Relaxed structures from a DFT study of SiH2Cl adsorbed on Ru/Si-terminated CsCl-type RuSi(110) precovered with 12.3 O per nm²

They can include metastable forms and reference structures, such as a clean host or a free molecule. Learned potentials proposed many of the starting structures, and made any amorphous part.

A slab (ClH2O12Ru32Si33), relaxed in rev-vdW-DF2 with the first 32 atoms held:
80
Lattice="10.1525 0 0 -3.3842 9.5719 0 0 0 22.5" pbc="T T F"
Ru 0.846 1.196 6
Si 3.384 1.196 6
Ru 5.922 1.196 6
Si 8.46 1.196 6
Si 0 3.59 6
Ru 2.538 3.59 6
Si 5.076 3.59 6
Ru 7.614 3.59 6
Ru -0.846 5.982 6
Si 1.692 5.982 6
Ru 4.23 5.982 6
Si 6.768 5.982 6
Si -1.692 8.375 6
Ru 0.846 8.375 6
Si 3.384 8.375 6
Ru 5.922 8.375 6
Si 0 0 8.072
Ru 2.538 0 8.072
Si 5.076 0 8.072
Ru 7.614 0 8.072
Ru -0.846 2.393 8.072
Si 1.692 2.393 8.072
Ru 4.23 2.393 8.072
Si 6.768 2.393 8.072
Si -1.692 4.786 8.072
Ru 0.846 4.786 8.072
Si 3.384 4.786 8.072
Ru 5.922 4.786 8.072
Ru -2.538 7.179 8.072
Si 0 7.179 8.072
Ru 2.538 7.179 8.072
Si 5.076 7.179 8.072
Ru 2.541 3.602 10.045
Ru 7.615 3.6 10.025
Ru 4.24 5.979 10.041
Ru 0.818 1.201 10.051
Si 3.291 1.224 10.068
Ru 5.945 1.163 10.126
Si 8.489 1.198 10.089
Si 5.055 3.647 10.091
Ru -0.884 6.01 10.072
Si 1.745 5.956 10.114
Si 3.429 8.337 10.057
Ru 0.834 8.352 10.103
Ru 5.952 8.352 10.053
Si -1.762 8.381 10.225
Si 0.039 3.57 10.28
Si 6.75 6.033 10.272
Ru 4.26 2.341 12.025
Si -1.645 4.688 12.021
Ru 2.506 0.028 12.107
Ru 0.841 5.1 12.143
Ru 2.589 7.198 12.081
Ru 4.29 9.49 12.061
Ru 9.034 2.323 12.155
Ru 6.017 4.656 12.156
Si 0.104 7.445 12.348
Si 6.701 2.274 12.433
Ru -2.246 6.968 12.403
Si 5.216 0.057 12.483
O 4.309 7.715 13.022
O 2.709 1.762 13.13
O 9.224 0.533 13.163
O 4.374 3.972 13.19
O 0.487 3.283 13.283
O 2.302 5.708 13.494
O 0.902 8.59 13.486
O 5.933 1.196 13.586
Si 5.497 6.686 13.617
Si -2.866 9.43 13.63
Si 1.618 2.466 14.138
Si 3.432 4.79 14.242
O 6.62 7.905 14.167
Si -1.628 6.005 14.621
H -0.722 4.823 14.729
O 0.945 1.074 14.767
O 4.566 5.878 14.815
O 2.53 3.592 14.99
H 7.247 5.582 15.277
Cl -0.804 7.441 15.887

A slab (ClH2O12Ru32Si33), relaxed in rev-vdW-DF2 with the first 32 atoms held:
80
Lattice="10.1525 0 0 -3.3842 9.5719 0 0 0 22.5" pbc="T T F"
Ru 0.846 1.196 6
Si 3.384 1.196 6
Ru 5.922 1.196 6
Si 8.46 1.196 6
Si 0 3.59 6
Ru 2.538 3.59 6
Si 5.076 3.59 6
Ru 7.614 3.59 6
Ru -0.846 5.982 6
Si 1.692 5.982 6
Ru 4.23 5.982 6
Si 6.768 5.982 6
Si -1.692 8.375 6
Ru 0.846 8.375 6
Si 3.384 8.375 6
Ru 5.922 8.375 6
Si 0 0 8.072
Ru 2.538 0 8.072
Si 5.076 0 8.072
Ru 7.614 0 8.072
Ru -0.846 2.393 8.072
Si 1.692 2.393 8.072
Ru 4.23 2.393 8.072
Si 6.768 2.393 8.072
Si -1.692 4.786 8.072
Ru 0.846 4.786 8.072
Si 3.384 4.786 8.072
Ru 5.922 4.786 8.072
Ru -2.538 7.179 8.072
Si 0 7.179 8.072
Ru 2.538 7.179 8.072
Si 5.076 7.179 8.072
Ru 0.852 1.204 10.05
Ru 5.928 1.2 10.025
Ru 2.545 3.574 10.05
Ru 4.219 5.976 10.021
Si 3.343 1.212 10.112
Si 8.509 1.182 10.082
Si 0.068 3.566 10.117
Si 5.035 3.649 10.087
Si 1.724 5.893 10.086
Ru -0.855 5.979 10.09
Ru 0.793 8.393 10.105
Ru 5.944 8.378 10.057
Ru 7.64 3.596 10.151
Si 6.725 6.071 10.219
Si 3.43 8.37 10.204
Si -1.764 8.397 10.253
Ru 2.43 7.017 11.989
Ru 2.56 0.037 12.146
Ru 7.66 0.24 12.105
Ru 4.408 2.293 12.109
Ru -0.786 2.43 12.089
Ru 5.889 4.832 12.091
Ru 0.724 4.879 12.203
Si 1.86 9.491 12.158
Si 6.824 2.456 12.339
Si 8.333 4.686 12.278
Si 0.063 7.393 12.265
Ru -2.275 6.998 12.386
O 4.151 7.852 12.919
O 4.309 4.042 13.124
O 9.344 0.707 13.158
O 0.707 3.155 13.312
O 2.982 1.621 13.366
O 1.035 8.506 13.355
O 7.554 3.575 13.478
O 2.137 5.602 13.527
Si 5.316 6.842 13.52
Si -2.831 9.461 13.648
O 6.511 7.978 14.089
Si 3.383 4.808 14.231
Si 1.817 2.364 14.253
O 4.448 5.985 14.74
Si -1.568 6.23 14.682
O 1.033 1.034 14.852
H -0.495 5.211 14.894
O 2.635 3.564 15.078
H 7.351 5.723 15.35
Cl -0.924 7.853 15.826

A slab (O12Ru32Si32), relaxed in rev-vdW-DF2 with the first 32 atoms held:
76
Lattice="10.1525 0 0 -3.3842 9.5719 0 0 0 22.5" pbc="T T F"
Ru 0.846 1.196 6
Si 3.384 1.196 6
Ru 5.922 1.196 6
Si 8.46 1.196 6
Si 0 3.59 6
Ru 2.538 3.59 6
Si 5.076 3.59 6
Ru 7.614 3.59 6
Ru -0.846 5.982 6
Si 1.692 5.982 6
Ru 4.23 5.982 6
Si 6.768 5.982 6
Si -1.692 8.375 6
Ru 0.846 8.375 6
Si 3.384 8.375 6
Ru 5.922 8.375 6
Si 0 0 8.072
Ru 2.538 0 8.072
Si 5.076 0 8.072
Ru 7.614 0 8.072
Ru -0.846 2.393 8.072
Si 1.692 2.393 8.072
Ru 4.23 2.393 8.072
Si 6.768 2.393 8.072
Si -1.692 4.786 8.072
Ru 0.846 4.786 8.072
Si 3.384 4.786 8.072
Ru 5.922 4.786 8.072
Ru -2.538 7.179 8.072
Si 0 7.179 8.072
Ru 2.538 7.179 8.072
Si 5.076 7.179 8.072
Ru 0.825 1.204 10.044
Ru 7.611 3.604 10.037
Ru -0.852 5.98 10.031
Ru 4.232 5.979 10.046
Ru 5.928 8.367 10.031
Si 3.3 1.232 10.053
Ru 5.959 1.167 10.123
Si 8.501 1.195 10.093
Ru 2.53 3.61 10.052
Si 5.054 3.651 10.097
Si 3.427 8.337 10.066
Ru 0.854 8.355 10.117
Si 1.712 5.949 10.152
Si 6.748 6.028 10.231
Si -1.763 8.372 10.214
Si 0.031 3.595 10.307
Ru 4.257 2.352 12.011
Ru 2.51 0.057 12.077
Si -1.664 4.749 12.069
Ru 2.587 7.21 12.115
Ru 4.3 9.479 12.064
Ru 9.031 2.332 12.172
Ru 6.046 4.663 12.169
Ru 0.762 5.14 12.219
Ru -2.347 7.079 12.183
Si 6.686 2.219 12.364
Si 0.044 7.442 12.398
Si 5.155 0.007 12.493
O 2.601 1.862 13.008
O 4.333 7.713 13.04
O 9.25 0.515 13.159
O 4.436 3.943 13.22
O 0.378 3.334 13.441
O 2.353 5.686 13.469
O 0.828 8.576 13.543
O 5.908 1.163 13.551
Si 5.541 6.681 13.616
Si -2.843 9.398 13.613
Si 1.59 2.484 14.144
Si 3.473 4.776 14.242
O 6.715 7.845 14.164
O 0.995 1.039 14.751
O 4.604 5.87 14.818
O 2.558 3.582 14.984
